Calculated properties

Formula; Symmetry; Case; Theory; Remark; Result
NiAl(001)/KNbO3(001)/NiAl(001) capacitor (P4mm film, Ni-terminated electrodes) under short-circuit boundary conditions; -; 16 cation planes thick, ending in NbO2 below and KO above, CsCl-type NiAl strained to fit the film, abrupt single-domain model, polarized toward the top interface, reached by spontaneous reversal from the opposite polarity, at the interface that the polarization points away from; r²SCAN+rVV10; not checked against measurements; "areal density of contacts between oxygen in the film and nickel in the electrode 12.7 per nm²; min. contact length (film O to electrode Ni) 1.91 Å; avg. contact length, film O to electrode Ni 1.91 Å; areal density of contacts between niobium in the film and nickel in the electrode 25.4 per nm²; min. contact length (film Nb to electrode Ni) 2.82 Å; avg. contact length, film Nb to electrode Ni 2.82 Å"
reaction NiCp(NO)* → Ni(Cp)* + NO* on Si-terminated NiSi2(111) precovered with 15.6 Ni per nm²; -; periodic surface cell of 1.15 square nanometres; harmonic transition-state theory on rev-vdW-DF2; "this method missed its lab check on clean surfaces' barriers; may be too fast, as any rise to the separated fragments isn't counted"; "200 °C forward rate constant, log10(k/s⁻¹) 2.3; 300 °C forward rate constant, log10(k/s⁻¹) 4.1; 400 °C forward rate constant, log10(k/s⁻¹) 5.4; common logarithm of the reaction probability per molecule striking the surface from the gas at 300 °C 0.0"
indium zinc oxide (amorphous, 1 In per 2 Zn); -; "O atom (bonded to 4 In; 3.31 Å from the defect) at an O vacancy holding one H (charge +1; as H on metal; the missing O was bonded to 1 In and 3 Zn; nearest metals Zn at 1.7 Å, In at 1.9 Å, Zn at 2.2 Å, Zn at 2.7 Å and In at 3.3 Å)"; LAK on r²SCAN geometries; "such values missed their lab check; a learned potential made the glass"; ¹⁷O NMR quadrupolar coupling parameter C_Q -2.57 MHz
an N dangling bond (backed by two Si) with added F near the interface of Si3N4 on the polar faces of Al0.25Ga0.75N; -; 3.3 Å into the amorphous Si3N4 from interface 1, the metal face, (0001), of Al0.25Ga0.75N against Si3N4; r²SCAN; "one site in one model; a lower structure may be missing; the passivant doesn't stay bonded at the defect; the defect moves or rebonds away from this site; the same calculation in HSE06 missed its lab check"; E(-1/-2) − E_V, with E_V of Al0.25Ga0.75N 1.44 eV
Ru; P6_3/mmc; shear plane (10-11), shear direction [-12-10], remaining stresses zero; GGA-PBEsol; -; "shear component of the Cauchy stress at an imposed shear strain of 1.4% 2.91 GPa; shear component of the Cauchy stress at an imposed shear strain of 3.5% 7.26 GPa; shear component of the Cauchy stress at an imposed shear strain of 7% 14.1 GPa; shear component of the Cauchy stress at an imposed shear strain of 10.5% 19.7 GPa"
zircon (ZrSiO4); -; H_i, total magnetic moment 0 μB for q = +1 and 1 μB for q = 0; HISS; "one charge is never the lowest (negative U); such values missed their lab check"; FWHM at 0 K of the luminescence from hole capture by a centre of charge 0 0.60 eV
SiI2N(CH3)2* → N(CH3)2* + SiI2* on Si-terminated Mo5Si3(110); -; -; harmonic transition-state theory on RPBE//rev-vdW-DF2; -; "200 °C forward rate constant, log10(k/s⁻¹) 10.7; 300 °C forward rate constant, log10(k/s⁻¹) 11.2; 400 °C forward rate constant, log10(k/s⁻¹) 11.6; log10 of the reverse rate constant in s⁻¹ at 300 °C, per site at unit coverages 3.7"
α-Al2O3; -; (V_O–Hf_Al) defect complex, charge -1, spin 1, about C1 symmetry, nucleus: O with 4 Al at 1.82 to 2.07 Å, 3.05 Å from the atom with the most spin; HSE; the ground state is unsure; "Fermi contact hyperfine coupling a_iso of ¹⁷O -39.1 MHz; ¹⁷O anisotropic HFCC A_aniso (A∥ = A_iso + 2A_aniso) -3.55 MHz; nuclear quadrupole coupling constant of ¹⁷O 2.57 MHz; quadrupole asymmetry parameter 0.55; Voronoi spin population of the atom 0.068 electrons; s-projected spin magnetization within the atom's PAW sphere 0.008 electrons"
clean Mo(110); -; C atom (bonded to N and 3 C) of intact adsorbed Ta(NtBu)(NEt2)3, coverage 0.65 × 10¹⁴ cm⁻²; PBEsol ΔSCF on r²SCAN+rVV10 geometries; not checked against measurements; core-level C 1s binding-energy shift (relative to C bonded to N and 3 C in gaseous Ta(NtBu)(NEt2)3, after adding the adsorbate-free surface's work function) 0.11 eV
Rh(Me-amd)(CO)2 + Cl → Rh(CH3NC(CH2)NCH3)(CO)2 + HCl in the gas phase; -; Me-amd: N,N'-dimethylacetamidinate; transition-state theory with Eckart tunneling on r²SCAN-D4//ωB97X-D3(BJ); "not checked against measurements; overstated, as the saddle lies below the reactants; the pair may be trapped as a complex"; "log₁₀ of the rate coefficient in cm³ molecule⁻¹ s⁻¹ at 100 °C in the high-pressure limit -9.4; log₁₀ of the rate coefficient in cm³ molecule⁻¹ s⁻¹ at 200 °C in the high-pressure limit -9.4; log₁₀ of the rate coefficient in cm³ molecule⁻¹ s⁻¹ at 300 °C in the high-pressure limit -9.3; log₁₀ of the rate coefficient in cm³ molecule⁻¹ s⁻¹ at 400 °C in the high-pressure limit -9.3"
IrO2; P4_2/mnm; C_i, energetically most favorable site, C supplied by CH4 precursor, H2 given off; r²SCAN+rVV10 on rescaled r²SCAN geometries; not checked against measurements; "solution energy without ZPE correction 5.16 eV; energy of dissolution (r2SCAN ZPVE included) 4.64 eV"
4H-SiC; P6_3mc; (V_C–S_C) defect complex, 4H polytype, charge +1, spin 1/2, on the hexagonal site of C and the quasi-cubic site of C, about Cs symmetry, nucleus: C with 4 Si at 1.85 to 1.89 Å, 1.89 Å from the atom with the most spin, mean of 2 alike; HSE; -; "principal ¹³C hyperfine coupling constant of smallest magnitude 4.16 MHz; middle principal component of the carbon-13 HFC tensor (ordered by magnitude) 4.59 MHz; A(¹³C) principal value (largest in magnitude) 10.4 MHz; core spin-polarisation contribution to the ¹³C Fermi contact term -1.60 MHz"
monolayer WSe2; -; one impact of a neutral 25 eV Ar atom, 0° incidence (along the surface normal), flight line 0.51 Å from Se at the top and 1.48 Å from W 1.7 Å beneath the top, slab temperature 0 K, depth = distance below the highest host atom, negative if above; r²SCAN molecular dynamics; one trajectory, not a mean; "distance from the impinging particle to its closest neighbor after 1.2 fs of simulation time 3.85 Å; distance from the impinging particle to its closest neighbor after 7.1 fs of simulation time 3.21 Å; distance from the impinging particle to its closest neighbor after 13 fs of simulation time 2.58 Å; distance from the impinging particle to its closest neighbor after 19.3 fs of simulation time 1.97 Å; distance from the impinging particle to its closest neighbor after 27.1 fs of simulation time 1.60 Å; distance from the impinging particle to its closest neighbor after 28.8 fs of simulation time 1.64 Å"
GaAs; -; (V_As–Si_As) defect complex, charge -1, spin 1/2, about C1 symmetry, nucleus: Ga with 4 As at 2.45 to 2.46 Å, 4.13 Å from the atom with the most spin; PBEsol on HSE06 geometries; this charge is never the stable one; Voronoi spin population of the atom 0.028 electrons
Ge dangling-bond centre with two Ge and one Si neighbours near the interface of SiO2 and relaxed Si0.25Ge0.75(001); -; 0.5 Å into the Si0.25Ge0.75 from interface 2, total charge 0, reaction: Ge• + HCl → Ge-Cl + H; HISS; "one path at one site in one model; the released atom ends up bonded, not free; an end point may not be fully relaxed; more than one step, with one saddle converged; the path dips below its start; the reactants have a lower arrangement; not checked against measurements"; barrier for the forward reaction 0.44 eV
clean Rh(111); -; "C atom (in a molecule with no bond to the surface; bonded to 2 H, C and Ga; one of 3 alike) of intact adsorbed GaEt3, coverage 1.01 × 10¹⁴ cm⁻²"; PBEsol ΔSCF on r²SCAN+rVV10 geometries; "its lab check passed, but had no case like this; at best metastable, as a reacted form is lower; a charge-transfer final state, so the main line may lie higher"; C 1s core-level binding energy relative to E_F (calibrated against one experimental peak) 283.59 eV
hydroxylated (001) surface of monoclinic HfO2 with 7.6 bridging OH groups per nm²; -; "surface Hf atom (bonded to 6 O, and to F of the adsorbate; 1.1 Å below the adsorbate-free surface's top heavy atom) beside reacted MoF6 (split into F5MoO (with O from the slab, on Hf) and F (on Hf)), coverage 0.95 × 10¹⁴ cm⁻²"; HSE06 ΔSCF on r²SCAN+rVV10 geometries; "its lab check passed, but had no case like this; its calibration, in a metal, may not carry over; other products may be lower; less sure for a transition metal in a compound"; Hf 4f7/2 core ionization energy (relative to the vacuum level of the surface with no adsorbate, calibrated using one experimental peak) 21.41 eV
a shorted capacitor of wurtzite AlN (0001) between RhAl(110) electrodes; -; 8 cation planes thick, CsCl-type RhAl strained to fit the film, abrupt single-domain model, polarized from bottom to top, with one N moved from the film's outermost layer into the electrode at the bottom interface, one per 83 Å², neutral cell; r²SCAN+rVV10; "not checked against measurements; the electrode is strained by up to 6.4%; an electrode reconstructed"; "distance of the closest rhodium atom from the vacancy site in the optimised geometry 1.53 Å; distance of the closest nitrogen atom from the vacancy site in the optimised geometry 2.86 Å; distance of the closest aluminum atom from the vacancy site in the optimised geometry 1.71 Å; shortest N–Rh separation of the relocated N after relaxation 2.24 Å; distance from the moved N to the nearest N (after relaxation) 2.88 Å; shortest N–Al separation of the relocated N after relaxation 1.89 Å"
HF/HCl-driven aqueous cleavage of the Si-O bond in the SiO_xN_y model cluster Si(NH2)3-OSiH3; -; reactants plus 3 explicit H2O, preformed etchant complex conc. 1 M, associative mechanism; ωB97M-V/C-PCM//B3LYP-D4; this method missed its lab check; "G_rel of the reactant complex (RC) at 25 °C, with the infinitely separated reactants set to zero -44.4 kJ/mol; G_rel of the 1st TS (forming Si–F bond, 25 °C, zero at separated reactants) -13.4 kJ/mol; ΔG of the first intermediate (adduct) vs. separated reactants at 25 °C -115.4 kJ/mol; free energy of the second transition state (formation of the Si–O bond) relative to the isolated reactants at 25 °C -76.6 kJ/mol; Gibbs free energy change from the separated reactants to the second intermediate, an adduct, at 25 °C -93.5 kJ/mol; relative free energy ΔG of the adduct INT3 at 25 °C with the separated reactants as reference -82.3 kJ/mol"
InGaZnO4; P2/m; (V_Ga–W_In) defect complex, ordered-cation cell, In site, coordination number 6 (O), d_avg = 2.19 Å, M = 2 μB (q = +2), M = 1 μB (q = +1); HSE; -; "total mass-weighted distortion ΔQ (+2/+1) 3.30 amu^½ Å; max. atomic displacement, +2/+1 0.22 Å"
α-cristobalite SiO2(101) with 4.9 single silanols per nm²; -; reaction O-H* + SiMe2Cl2 → O-SiMe2Cl* + HCl (first ligand exchange), 1.63 nm² cell; transition-state theory on HSE06-D3(BJ)//r²SCAN+rVV10 with a CCSD(T) cluster correction; r2SCAN+rVV10 missed its lab check on barriers; "lg(k/s⁻¹) for passage over the barrier from the adsorbed state at 300 °C 3.6; lg(k/s⁻¹) for passage over the barrier from the adsorbed state at 400 °C 4.9"
fully passivated Si(100)-2×1 with one NH2 on each dimer atom along one side of the row and one H on each along the other; -; "band of the bend of SiH bonded to three Si (mixed with the wag of NH2 bonded to Si; 2 modes per cell) at the reacting site after the step N-H* + SiMe3(NMe2) → N-SiMe3* + HNMe2, slab model with a cell area of 1.2 nm²"; GGA-PBEsol; "not checked against measurements; the product may have lower forms; rough, from few k-points"; in-plane IR intensity per cell (x + y) 480 km/mol
indium gallium oxide (amorphous, 1 In per 2 Ga); -; "O atom (bonded to 1 In and 2 Ga; 3.50 Å from the defect) at an O vacancy holding one H (charge -1; as H on metal; the missing O was bonded to 2 In and 1 Ga; nearest metals In at 1.6 Å, Ga at 1.8 Å, In at 2.5 Å, Ga at 3.1 Å and Ga at 3.3 Å)"; r²SCAN; "such values missed their lab check; a learned potential made the glass; metals trap two of the electrons, and in HSE06 such forms are almost never as stable as charge +1"; "¹⁷O NMR quadrupolar coupling parameter C_Q 4.70 MHz; η (EFG) 0.57"
monoclinic ZrO2; P2_1/c; Ni_Zr, charge 0, spin 1, about C1 symmetry, nucleus: Zr with 7 O at 2.05 to 2.28 Å, 3.87 Å from the atom with the most spin; r²SCAN on HSE06 geometries; a lower, rearranged state exists; Voronoi spin population of the atom -0.012 electrons
amorphous In-Ga-Zn oxide (In:Ga:Zn = 1:4:1); -; "O atom (bonded to 1 In and 2 Ga; 3.27 Å from the defect) at an O vacancy (charge 0; the missing O was bonded to 1 In, 1 Ga and 2 Zn; nearest metals Zn at 1.7 Å, In at 1.7 Å, Zn at 1.8 Å, Ga at 2.4 Å and Ga at 3.6 Å)"; HSE06 on r²SCAN geometries; "such values missed their lab check; a learned potential made the glass"; ¹⁷O NMR quadrupolar coupling parameter C_Q 5.44 MHz
the gas-phase silylation CuI + SiHCl3 → Cu(SiCl3) + HI; -; -; transition-state theory with Eckart tunneling on PBE0-D3(BJ)//ωB97X-D3(BJ); not checked against measurements; "log₁₀ of the rate coefficient in cm³ molecule⁻¹ s⁻¹ at 100 °C in the high-pressure limit -22.2; log₁₀ of the rate coefficient in cm³ molecule⁻¹ s⁻¹ at 200 °C in the high-pressure limit -20.0; log₁₀ of the rate coefficient in cm³ molecule⁻¹ s⁻¹ at 300 °C in the high-pressure limit -18.7; log₁₀ of the rate coefficient in cm³ molecule⁻¹ s⁻¹ at 400 °C in the high-pressure limit -17.9"
NbN; P-6m2; Ga on Nb's site, rich limits set by the pure elements or spontaneous vacancies, ignoring other compounds; RPBE on r²SCAN geometries; not checked against measurements; "solution energy of Ga under Nb-rich conditions, relative to bulk Ga 3.90 eV; solution energy of Ga under N-rich conditions, relative to bulk Ga 1.99 eV"
SiO2/Si0.75Ge0.25(001) strained to Si; -; "Si atom (bonded to 3 Si at 2.33 to 2.34 Å and 1 Ge at 2.39 Å; 2.9 Å from the defect's centre; 7.8 Å into the Si0.75Ge0.25 from the interface) at interstitial H (charge +1; 8.1 Å into the Si0.75Ge0.25 from the interface) in a stack"; HSE; "one small model of the interface; the alloy is an ordered stand-in"; ground-state intrinsic atomic orbital (IAO) charge on the silicon atom 0.02 e
Ti2AlC; P6_3/mmc; Nb_Ti; r²SCAN; -; "QTAIM atomic charge q(Nb) 1.08 e; μ(Nb) 0 Bohr magnetons; defect relaxation volume 1.6 Å^3; shortest Nb-C interatomic distance 2.15 Å"
the second intermediate in the aqueous cleavage of the Si-Si bond of SiH(SiH3)(OH)-SiH3 (a cluster model of silicon) by water (helped by NH3); -; "3 further explicit waters, etchant at 1 mol/L, associative path; at this point: with the bond broken and a new group on the center"; B3LYP-D4/C-PCM; -; distance between the central Si and the leaving Si 4.063 Å
an extra O atom in amorphous Ti42C17N41; -; in one cell, at the highest saddle of the easiest endless path, with nearby atoms Ti 1.88, Ti 2.00, Ti 2.01 Å away, without zero-point energy; RPBE on rescaled r²SCAN geometries; "not checked against measurements; for H in metallic glasses such barriers are mostly above the measured ones; a learned potential made the glass"; "activation energy for permeation per atom relative to triplet O2 gas -0.21 eV; activation energy of the diffusion coefficient 2.89 eV"
amorphous In-Ga-Zn-O (In:Ga:Zn = 5:1:3); -; "O atom (bonded to 4 In; 3.31 Å from the defect) at interstitial H (charge +1; as a hydroxyl; nearest metals In at 2.5 Å, In at 2.6 Å, Zn at 2.6 Å, In at 2.7 Å and Zn at 2.7 Å)"; r²SCAN; "such values missed their lab check; a learned potential made the glass"; "¹⁷O NMR quadrupolar coupling parameter C_Q -1.59 MHz; η (EFG) 0.47"